{"compound": "bare W(110)", "system": "tricarbonyl(trimethylenemethane)ruthenium adsorbed on a full inhibitor layer of (dimethylamino)trimethylsilane (bound by SiMe3(NMe2) → SiC5H14N* + ½ H2; 2.0 per nm²), less one molecule per cell,, 1.48 nm² cell", "method": "r²SCAN+rVV10", "shortest distance from the molecule's O to the surface's W [Å]": 2.07, "shortest distance from the molecule's C to the surface's W [Å]": 2.08, "height of the precursor's Ru above the undisturbed layer's top heavy atom [Å]": -2.6, "net Bader charge of the adsorbed molecule [e]": -2.72}